Computed values

Q: What does r2SCAN meta-GGA give for LaAuInGa (space group F-43m, no. 216)?
A: The unscreened plasma energy of free electrons is 5.03 eV, the lowest plasmon is 12.38 eV, the plasmonic quality −ε1/ε2 at 633 nm is 0.88, the sunlight absorbed by an opaque piece is 28 %, the daylight through a 10 nm film is 31 % and the mean interband ε2 from 800 to 2500 nm is 60.

Task: estimate the r2SCAN meta-GGA result for K2TiF8 (space group C2/m).
Answer: mean Bader charge (K) 0.92 e, mean Bader charge (Ti) 2.53 e and mean Bader charge (F) -0.55 e

Q: What does r²SCAN+U+rVV10 give for C4H14N2O10S2V (space group P-1, no. 2)?
A: The electron density of states mass is 7.4 m_e, the effective density of conduction states at 300 K is 5e+20 per cm³, the distance to the next conduction band of its spin is 0.00 eV, the distance to the conduction bottom of the other spin is 0.72 eV, the hole mass is 11 m_e and the hole density of states mass is 8.0 m_e.

Task: estimate the r2SCAN meta-GGA result for Sr2Cu2Sn3 (space group Cmcm).
Answer: permittivity at 633 nm (ε1) 6.4 and permittivity at 633 nm (ε2) 21

Q: What does r2SCAN meta-GGA give for Pd6Cu2Sb (space group C2/m, no. 12)?
A: The interband ε2 (3 eV) is 9.5 and the interband ε2 (5 eV) is 5.6.

Q: What does r²SCAN+U shifted to the HSE06 gap give for BaLa2CoO5 (space group Immm, no. 71)?
A: The refractive index at long wavelengths is 2.07, the electronic permittivity is 4.27, the refractive index at 589 nm is 2.12, the birefringence at long wavelengths is 0.037, the birefringence at 589 nm is 0.044 and the Abbe number is 30.

Task: estimate the r2SCAN meta-GGA result for Ir5Pd (space group Cmmm, no. 65).
Answer: electrons per atom (filled shells, Ir 5d) 7.8, band centre from the Fermi level (filled shells, Ir 5d) -3.85 eV, electrons per atom (filled shells, Pd 4d) 9.1 and band centre from the Fermi level (filled shells, Pd 4d) -3.99 eV

Q: What does r2SCAN meta-GGA give for EuHgPb (space group P6_3mc, no. 186)?
A: The bulk modulus is 43 GPa.

Task: estimate the r²SCAN+rVV10 result for Na3MgIn3Cl8 (space group R-3m, no. 166).
Answer: nearest neighbours (Mg–Cl) 2.53 Å, nearest neighbours (Na–Cl) 2.76 Å and nearest neighbours (In–Cl) 3.15 Å

Task: estimate the r2SCAN meta-GGA result for AcPuN3 (space group C2/m, no. 12).
Answer: nearest neighbours (Pu–N) 1.91 Å and nearest neighbours (Ac–N) 2.69 Å

Task: estimate the r2SCAN meta-GGA result for Ti2C (space group P-3m1, no. 164).
Answer: elastic constant (C11) 363 GPa, elastic constant (C12) 67.1 GPa, elastic constant (C13) 43.8 GPa, elastic constant (C33) 275 GPa, elastic constant (C44) 16.1 GPa and elastic constant (C14) -36.6 GPa

Task: estimate the r2SCAN meta-GGA result for MgZr2Mn (space group P4/mmm, no. 123).
Answer: calculated band gap 0.00 eV

Task: estimate the r2SCAN meta-GGA result for Eu3YV4O16 (space group C222, no. 21).
Answer: calculated band gap 0.60 eV

Task: estimate the r2SCAN meta-GGA result for Fe5Rh2Pt (space group I4/mmm).
Answer: site moments (Rh) 1.07 μB and site moments (Pt) 0.58 μB

Task: estimate the r2SCAN meta-GGA result for FeCoNiZn (space group F-43m, no. 216).
Answer: wavelength (dip in reflectance) 610 nm and reflectance (dip in reflectance) 54 %

Task: estimate the r2SCAN meta-GGA result for Ca2LaMg2 (space group Cmcm, no. 63).
Answer: net moment 0.05 μB per atom